Relaxed structures from a DFT study of Hf on In's site near the interface of amorphous HfO2 on amorphous In2O3

They can include metastable forms and reference structures, such as a clean host or a free molecule. Learned potentials proposed many of the starting structures, and made any amorphous part.

A periodic cell (Hf81In103O316, charge +1), relaxed in HSE06:
500
Lattice="11 11 0 -11 11 0 0 0 26.2338" pbc="T T T"
O -0.129 9.494 0.019
O -0.116 20.496 0.045
Hf -3.279 8.126 0.228
Hf 7.72 8.117 0.244
Hf -5.465 5.521 0.31
O -1.482 7.167 0.301
O -5.205 9.472 0.284
O 5.784 9.459 0.307
O -1.478 18.173 0.31
O -0.017 4.547 0.398
O -0.015 15.537 0.412
Hf -5.42 16.505 0.356
O 3.877 6.445 0.531
O 3.84 17.471 0.524
In 1.795 5.667 0.552
In -1.178 11.227 0.636
In 9.832 11.235 0.633
O -9.946 11.847 0.582
O 1.035 11.848 0.577
In 1.773 16.681 0.603
O -3.27 11.853 0.742
O 7.729 11.853 0.744
O 2.705 3.669 1.002
O 2.705 14.668 0.995
O -8.245 9.699 1.124
O 2.725 9.701 1.106
In 0.75 2.902 1.421
In -6.741 8.309 1.385
In 4.216 8.306 1.362
In -5.275 11.352 1.396
In 5.719 11.353 1.403
In 0.752 13.888 1.417
O 6.525 7.119 1.629
O -4.528 7.159 1.602
O -7.217 12.291 1.613
O 3.771 12.279 1.606
O -2.345 9.342 1.679
O 8.652 9.339 1.701
O -1.094 1.966 1.907
In -0.259 8.314 1.892
O -1.107 12.954 1.924
In -0.283 19.332 1.918
In 7.932 13.833 2.004
In -3.058 13.866 2.044
O 1.504 7.195 2.065
O -5.418 15.615 2.135
O 5.539 15.646 2.092
O 1.499 18.246 2.091
In -8.893 11.168 2.452
In 2.102 11.16 2.456
O -4.88 13.021 2.632
O 6.092 13.051 2.617
In -6.798 14.09 2.694
In 4.189 14.086 2.687
O 0.965 4.723 2.894
O 1.009 15.757 2.901
O -2.7 15.73 2.993
O -2.803 4.666 3.137
O 0.238 10.125 3.074
O 0.195 21.193 3.122
O -5.361 10.205 3.248
O 1.339 1.946 3.307
In -3.496 9.254 3.35
O 5.663 10.241 3.274
O 1.346 12.955 3.296
In -4.603 6.016 3.426
O -6.737 7.524 3.376
O 4.201 7.607 3.352
In 7.494 9.239 3.37
In -4.411 16.927 3.437
In -0.862 5.334 3.602
In -0.833 16.336 3.631
O -0.955 7.417 3.724
In 2.367 6.458 3.779
In 2.356 17.449 3.788
O -0.923 18.446 3.769
In -0.721 1.433 3.95
In -0.726 12.475 3.953
O 8.239 12.951 4.039
O -2.754 13.059 4.124
O 3.466 4.537 4.165
O 3.48 15.53 4.163
O -3.795 7.604 4.442
O 7.208 7.587 4.465
O -8.316 10.56 4.503
O 2.684 10.572 4.524
In 1.55 3.618 4.635
In -4.652 11.994 4.567
In 6.332 11.974 4.567
O 4.351 13.04 4.647
O -6.645 13.062 4.639
In 1.573 14.615 4.66
O -0.619 3.424 4.796
In -6.746 9.066 4.836
O -0.559 14.443 4.792
In 4.227 9.075 4.851
O -3.082 10.493 4.935
In 0.805 9.589 5.039
O 7.917 10.451 4.981
In 0.815 20.578 5.047
In -2.842 3.699 5.234
O 2.239 8.03 5.288
O 2.263 19.044 5.277
O -4.658 5.082 5.374
O -4.588 16.055 5.414
O 1.265 5.569 5.568
In -2.037 7.509 5.619
In -2.695 14.599 5.562
O 1.276 16.595 5.574
In -2.026 18.525 5.638
O -1.796 5.479 5.693
O -0.282 11.471 5.689
O -1.767 16.498 5.688
O -0.288 0.524 5.777
In -6.207 14.775 5.803
In 4.765 14.758 5.804
O -5.885 10.745 6.132
In -7.761 11.891 6.087
In 3.217 11.895 6.138
O 5.116 10.749 6.175
O -4.338 13.44 6.219
O 6.715 13.459 6.176
O 1.742 2.465 6.356
O -0.638 8.886 6.436
O 1.833 13.543 6.419
O -0.614 19.909 6.468
O -6.337 7.968 6.615
O 4.651 7.978 6.629
In -1.985 10.54 6.659
In 8.989 10.522 6.701
In -0.249 4.915 6.99
In 2.599 6.721 6.983
In -0.239 15.959 7.03
In 2.62 17.728 6.979
In 6.025 6.392 7.144
O 4.182 5.25 7.23
In -4.984 6.362 7.166
O -3.39 7.867 7.172
O 7.626 7.891 7.184
O 4.175 16.245 7.222
O -6.83 13.384 7.437
O 4.23 13.391 7.448
O -1.362 14.123 7.437
Hf 0.367 1.567 7.546
In 0.345 12.585 7.528
O -1.093 3.018 7.617
O 1.904 10.912 7.618
O -9.113 10.97 7.573
In -5.017 12.381 7.837
In 6.032 12.42 7.834
In -5.228 9.342 7.864
In 5.718 9.388 7.891
O -3.581 10.788 8.035
O 1.568 4.981 8.141
O 7.43 10.807 8.098
O 1.568 16.002 8.137
O -0.918 6.382 8.318
O -0.897 17.479 8.331
O -0.853 11.096 8.385
O 10.198 11.091 8.395
O 1.667 7.671 8.547
In 3.006 3.644 8.59
O -3.691 5.138 8.598
In 0.414 9.291 8.592
In 2.976 14.614 8.559
O -3.724 16.168 8.605
O 1.695 18.673 8.551
In 0.345 20.201 8.614
O -6.273 10.947 8.936
O 4.715 11.013 8.982
In -2.701 7.157 9.067
O -5.049 7.64 9.081
O 5.959 7.695 9.093
In -2.723 18.167 9.088
O 1.496 2.125 9.302
In -2.3 14.476 9.349
In -2.255 3.518 9.386
O 1.512 13.17 9.357
In -8.296 11.298 9.562
In 2.675 11.364 9.61
O -4.377 13.378 9.565
O 6.634 13.402 9.573
In 0.702 6.048 9.717
O -1.398 8.848 9.67
In 0.72 17.035 9.725
O -1.456 19.886 9.714
In -2.352 10.776 9.979
In 8.626 10.815 10.046
O -0.554 15.347 9.982
O -0.54 4.377 10.101
O 4.072 4.167 10.217
O 4.066 15.217 10.163
In -4.948 15.48 10.178
In 6.056 15.485 10.165
O -9.587 9.933 10.374
O 1.408 9.964 10.427
O -1.677 1.796 10.622
O -1.683 12.789 10.623
O -4.288 9.968 10.735
O 6.638 10.033 10.835
In -5.342 11.763 10.798
In 5.584 11.87 10.823
In 0.407 2.898 11.142
O -3.052 7.3 11.149
In -5.313 7.994 11.138
In 5.671 7.993 11.15
In 0.353 13.88 11.088
O -7.311 12.069 11.247
O -3.074 18.292 11.175
O -3.176 4.247 11.315
O -7.425 7.432 11.258
O 3.581 7.427 11.256
O 3.616 12.167 11.325
O -3.174 15.236 11.309
O 0.477 7.165 11.438
O 0.445 18.16 11.427
O 1.69 4.771 11.539
O 1.672 15.757 11.516
O -5.249 5.907 11.702
O 5.739 5.893 11.716
In -1.292 8.261 11.799
In -1.325 19.264 11.832
In 2.008 8.59 11.869
In 3.674 16.423 11.948
In 1.984 19.591 11.852
In 3.662 5.425 11.983
O -1.961 10.267 12.052
O 8.978 10.261 12.112
In -2.726 13.564 12.432
In 8.308 13.581 12.437
O -4.251 12.138 12.469
O 6.723 12.227 12.466
In -3.313 5.875 12.709
O 0.971 12.594 12.711
In -3.339 16.855 12.734
O 1.142 1.751 12.762
O -0.771 3.681 12.883
O -0.757 14.675 12.865
In 0.226 16.502 12.928
In 0.239 5.519 12.973
In -7.81 13.129 12.95
In 3.055 13.242 13.046
O -5.178 8.702 13.148
O -6.57 14.706 13.126
O 4.453 14.715 13.102
O 5.813 8.661 13.165
In -3.783 10.237 13.244
In 7.077 10.286 13.156
O 0.205 9.071 13.284
In -0.495 11.008 13.298
O 0.182 19.998 13.306
O -1.49 6.79 13.379
O -1.503 17.757 13.398
O -7.898 9.084 13.523
O 3.116 9.093 13.547
In 10.167 10.751 13.743
O -1.723 12.561 14.002
O 9.287 12.585 14.023
O 3.986 17.094 14.144
O 3.985 6.101 14.174
O -3.819 14.445 14.159
O 7.213 14.441 14.184
O 1.625 14.91 14.209
O 1.491 4.109 14.305
O -4.251 5.986 14.546
Hf 0.176 2.66 14.55
O -7.31 11.975 14.581
O 3.671 12.021 14.596
Hf 0.13 13.659 14.596
O -4.268 16.978 14.58
O 0.81 6.552 14.723
Hf -6.493 8.098 14.689
Hf 4.514 8.117 14.725
O -2.273 9.294 14.677
O 8.797 9.311 14.675
O 0.784 17.386 14.744
In -8.762 10.43 14.789
In 2.264 10.453 14.826
Hf -5.608 15.317 14.815
Hf 5.431 15.307 14.788
O 0.525 0.545 15.13
Hf -0.544 8.064 15.119
O 6.911 11.324 15.13
O -4.098 11.354 15.149
O 0.521 11.569 15.108
Hf -0.536 18.938 15.163
Hf 2.418 5.548 15.528
Hf 2.462 16.488 15.513
Hf -3.063 13.202 15.607
Hf 7.968 13.202 15.633
O -1.3 3.593 15.671
O 1.199 8.899 15.738
O -1.322 14.62 15.652
O 1.189 19.834 15.712
O -4.847 8.394 15.805
O 6.216 8.415 15.795
O 3.585 3.885 15.929
O 3.621 14.854 15.923
O -7.165 9.752 16.071
O 3.891 9.775 16.062
Hf -6.075 11.616 16.2
Hf 4.945 11.63 16.197
O -1.761 6.527 16.254
O 3.345 7.235 16.333
O -5.106 13.601 16.261
O 5.925 13.592 16.268
O -1.788 17.494 16.269
O 3.332 18.193 16.302
Hf -3.838 6.831 16.418
Hf 8.068 10.032 16.505
Hf -2.911 10.078 16.485
Hf -3.859 17.814 16.452
O 0.942 2.447 16.576
O -1.85 11.831 16.584
O 9.168 11.773 16.57
O 0.902 13.458 16.599
O -5.273 5.346 16.674
O -5.3 16.347 16.713
O -0.961 9.364 16.902
O -0.993 20.25 16.899
Hf -1.593 4.735 17.273
Hf -1.613 15.711 17.296
Hf 0.119 0.808 17.408
O 1.745 5.082 17.38
Hf 2.257 8.547 17.396
Hf 0.098 11.781 17.396
O 1.774 16.057 17.365
Hf 2.285 19.543 17.366
O -2.95 3.229 17.483
O -4.752 10.701 17.468
O 6.265 10.715 17.481
O -2.972 14.217 17.471
Hf 2.58 3.152 17.639
O -7.345 12.163 17.622
O 3.672 12.169 17.626
Hf 2.586 14.126 17.645
O -3.181 8.372 17.743
O 7.786 8.346 17.775
O -9.509 10.416 17.894
O 1.521 10.435 17.895
Hf -4.761 14.976 18.009
Hf 6.251 14.989 17.991
O 0.659 7.502 18.138
O 0.683 18.479 18.119
O -3.352 5.617 18.232
O -3.354 16.595 18.256
O -6.596 14.427 18.568
O 4.413 14.444 18.556
O -0.384 4.45 18.781
Hf -1.094 8.616 18.813
O 8.497 10.347 18.818
O -2.52 10.371 18.821
O -0.375 15.446 18.776
Hf -1.058 19.597 18.839
O 1.505 1.691 18.946
O 1.512 12.688 18.946
O -0.911 1.552 19.04
O -0.902 12.545 19.043
Hf -4.428 9.669 19.119
Hf 6.577 9.662 19.131
O -7.815 9.054 19.183
O 3.179 9.057 19.198
Hf 1.206 5.831 19.368
O -5.159 7.84 19.393
O 5.83 7.839 19.403
Hf -8.075 11.158 19.375
Hf 2.931 11.161 19.378
Hf 1.222 16.825 19.353
O 2.136 3.903 19.639
O 3.134 6.293 19.579
O 2.146 14.897 19.633
O 3.147 17.29 19.578
O -1.959 7.192 19.906
O -6.027 10.721 19.914
O 4.977 10.716 19.919
O -1.96 18.189 19.919
Hf 0.244 2.93 20.134
Hf 0.253 13.925 20.131
O -4.868 15.454 20.091
O 6.147 15.454 20.08
Hf -3.856 6.388 20.216
Hf -3.861 17.389 20.228
O -0.506 9.886 20.253
O -0.494 20.894 20.267
Hf -2.044 11.581 20.435
Hf 8.962 11.569 20.432
Hf -6.975 7.684 20.516
Hf 4.018 7.682 20.517
Hf -6.907 14.653 20.535
Hf 4.106 14.655 20.523
O -3.781 12.785 20.621
O 7.224 12.775 20.617
O 0.481 18.423 20.627
O 0.49 7.411 20.653
O -7.332 12.688 20.796
O 3.678 12.691 20.792
O -3.806 10.227 21.061
O 7.203 10.22 21.063
O 0.284 4.895 21.183
O -9.064 10.732 21.219
O 1.93 10.741 21.215
O 0.291 15.9 21.173
O -1.393 2.446 21.347
O -2.569 5.12 21.293
O -1.389 13.45 21.346
O -2.573 16.119 21.302
O -5.528 6.647 21.511
O 5.469 6.645 21.511
Hf -5.362 11.759 21.541
Hf 5.642 11.758 21.541
Hf 0.84 9.087 21.735
Hf 0.85 20.079 21.746
Hf -1.098 6.519 21.842
Hf 7.448 14.477 21.838
Hf -1.093 17.514 21.845
Hf -3.563 14.482 21.85
O 1.106 2.455 21.993
O 3.201 4.7 21.991
O -3.198 7.567 22.015
O 1.11 13.458 21.99
O 3.211 15.7 21.978
O -3.201 18.561 22.029
O 2.772 8.069 22.051
O 5.386 13.837 22.144
O 2.779 19.06 22.054
O -5.625 13.837 22.154
O -1.666 11.094 22.382
O 9.332 11.091 22.384
O -0.991 8.499 22.649
O -6.732 10.923 22.743
O 4.27 10.924 22.744
O -0.987 19.494 22.653
Hf -8.508 12.059 22.815
Hf 2.492 12.06 22.812
Hf -2.955 9.537 22.889
Hf 8.05 9.532 22.898
Hf 1.325 4.432 23.01
Hf 1.333 15.434 23.002
O -4.544 4.775 23.194
O 0.672 6.445 23.187
O -4.553 15.778 23.207
O 0.688 17.452 23.169
Hf -0.754 1.752 23.282
Hf -0.755 12.758 23.283
Hf -4.537 6.798 23.379
Hf 6.442 6.805 23.383
O -4.209 11.301 23.529
O 6.792 11.302 23.53
O -2.776 13.759 23.519
O 8.223 13.755 23.516
O -4.848 8.827 23.639
O 6.152 8.833 23.646
Hf -6.569 15.39 23.637
Hf 4.438 15.384 23.62
O 1.137 9.017 23.834
O -10.162 11.572 23.825
O 0.838 11.578 23.823
O -7.993 13.808 23.828
O 3.016 13.806 23.818
O 1.141 20.011 23.848
O -1.742 6.243 23.921
O -1.719 17.237 23.933
O -0.227 3.617 23.997
O 4.532 6.434 23.966
Hf 2.598 7.302 24.011
O -0.22 14.622 23.995
O 4.557 17.421 23.997
Hf 2.605 18.29 24.023
O 2.493 5.211 24.507
Hf -5.975 10.295 24.549
O 2.505 16.206 24.489
Hf 5.019 10.295 24.552
Hf -0.535 7.851 24.697
Hf -0.535 18.848 24.706
O -2.427 8.981 24.803
O 8.578 8.982 24.813
O -7.5 8.917 24.929
O 3.496 8.918 24.928
O -7.846 11.437 24.881
O 3.151 11.441 24.877
O -1.624 12.099 25.024
O 9.373 12.089 25.02
Hf -3.551 12.741 25.106
Hf 7.448 12.731 25.094
In -1.577 4.679 25.294
In -1.572 15.672 25.306
O -4.11 6.553 25.409
O -4.123 17.562 25.409
Hf -9.228 10.116 25.545
Hf 1.755 10.127 25.535
O -6.018 14.893 25.534
O 4.986 14.881 25.517
O 1.254 7.325 25.606
O -5.505 12.122 25.593
O 5.497 12.113 25.596
O 1.249 18.305 25.609
In -7.439 13.245 25.888
In 3.561 13.246 25.883
O -3.116 3.553 26.185
O -3.127 14.56 26.19
